Simulation summary

surface reaction AlHF_ads → AlF_ads + H_ads on single-crystal Ru(0001) by harmonic transition-state theory on RPBE//rev-vdW-DF2 => log10 of the backward rate constant in s⁻¹ (300 °C, per site at unit coverages) 12.5
surface reaction AlH<sub>2</sub>I_ads → AlHI_ads + H_ads on single-crystal Mo(110) by harmonic transition-state theory on rev-vdW-DF2 (remark: this method missed its lab check on barriers; an adsorbate has partly split) => log10 of the backward rate constant in s⁻¹ (300 °C, per site at unit coverages) 12.4
reaction IrF2* + H* → IrF* + HF* on Ir(211) precovered with 3.7 N per nm², 1.09 nm² cell by harmonic transition-state theory on rev-vdW-DF2 (remark: this method missed its lab check on clean surfaces' barriers) => log10 of the backward rate constant in s⁻¹ (300 °C, per site at unit coverages) 8.0
the reaction CH2NC* → CHNC* + H* on Sc/Si-terminated ScSi(010) (axes c < a < b) by harmonic transition-state theory on RPBE//rev-vdW-DF2 (remark: the program warned about an electronic state) => log10 of the backward rate constant in s⁻¹ (300 °C, per site at unit coverages) 5.1
reaction CpH* → (Cp)* + H* on Si-terminated tetragonal MoSi2(112) by harmonic transition-state theory on RPBE//rev-vdW-DF2 (remark: the surface itself rearranges) => log10 of the backward rate constant in s⁻¹ (300 °C, per site at unit coverages) 6.7
the reaction CH3NH* → CH3* + NH* on Si-terminated C54-TiSi2(111) by harmonic transition-state theory on rev-vdW-DF2 (remark: this method missed its lab check on barriers; a lower minimum than the products' lies just after the saddle) => log10 of the backward rate constant in s⁻¹ (300 °C, per site at unit coverages) -4.9
*AlF<sub>2</sub>I → *AlFI + *F on the Al/Co-terminated CoAl(110) facet by harmonic transition-state theory on rev-vdW-DF2 (remark: this method missed its lab check on barriers; a bond is so stretched that an adsorbate may be little more than its pieces) => log10 of the backward rate constant in s⁻¹ (300 °C, per site at unit coverages) 3.5
the reaction H2* → 2 H* on Rh(111) by harmonic transition-state theory on rev-vdW-DF2 (remark: this method missed its lab check on barriers; it probably has a faster way to split) => log10 of the backward rate constant in s⁻¹ (300 °C, per site at unit coverages) 8.9, log10 of the reaction probability per collision from the gas (300 °C) 0.0
CNH<sub>2</sub>(a) → NH<sub>2</sub>(a) + C(a), NiSi(111), Ni/Si termination by harmonic transition-state theory on r2SCAN+rVV10//rev-vdW-DF2 (remark: the same calculation in rev-vdW-DF2 missed its lab check on barriers; the surface itself rearranges) => log10 of the backward rate constant in s⁻¹ (300 °C, per site at unit coverages) -1.2
dissociation of MoO(HCl)(NH)Cl<sub>2</sub>* into MoO(NH)Cl<sub>2</sub>* and HCl* on Mo/N-terminated β-Mo<sub>2</sub>N(001) by harmonic transition-state theory on r2SCAN+rVV10//rev-vdW-DF2 (remark: the same calculation in rev-vdW-DF2 missed its lab check on barriers; a lower minimum than the products' lies just after the saddle; only an estimate, as no saddle converged) => log10 of the backward rate constant in s⁻¹ (300 °C, per site at unit coverages) 9.4
reaction TiCpCl* → TiCl* + (Cp)* on Al-terminated γ-TiAl(110) by harmonic transition-state theory on RPBE//rev-vdW-DF2 (remark: the saddle has no imaginary mode on a rigid slab; may include the slab's own magnetism) => log10 of the backward rate constant in s⁻¹ (300 °C, per site at unit coverages) 8.9
splitting of Ta(CH<sub>3</sub>)<sub>3</sub>* into Ta(CH<sub>3</sub>)<sub>2</sub>* and CH<sub>3</sub>* on the TaSi<sub>2</sub>(10-12) surface with silicon as the outermost layer by harmonic transition-state theory on rev-vdW-DF2 (remark: this method missed its lab check on barriers) => log10 of the backward rate constant in s⁻¹ (300 °C, per site at unit coverages) 4.8
the reaction CHCHCHCC* → C2H2* + CHCC* on Si-terminated NbSi2(10-12) by harmonic transition-state theory on RPBE//rev-vdW-DF2 (remark: the surface itself rearranges; the barrier may be far too high, as the path may not begin at the reactant's lowest pose) => log10 of the backward rate constant in s⁻¹ (300 °C, per site at unit coverages) 0.1
reaction Ti(N(CH3)2)2Cl* + Al(CH3)3Cl* → Ti(N(CH3)2)2(CH3)Cl* + Al(CH3)2Cl* on Al-terminated Al3Ti(110) by harmonic transition-state theory on RPBE//rev-vdW-DF2 (remark: an adsorbate has partly split) => log10 of the backward rate constant in s⁻¹ (300 °C, per site at unit coverages) 4.1
HF_ads → F_ads + H_ads on Ti<sub>5</sub>Si<sub>3</sub>(0001), Si/Ti-terminated by harmonic transition-state theory on RPBE//rev-vdW-DF2 (remark: its magnetic state may differ from rev-vdW-DF2's; the program warned about an electronic state) => log10 of the backward rate constant in s⁻¹ (300 °C, per site at unit coverages) -12.9
the reaction SiBr3I* → SiBr3* + I* on Si-terminated tetragonal WSi2(112) by harmonic transition-state theory on RPBE//rev-vdW-DF2 => log10 of the backward rate constant in s⁻¹ (300 °C, per site at unit coverages) -3.0, log10 of the reaction probability per collision from the gas (300 °C) -8.3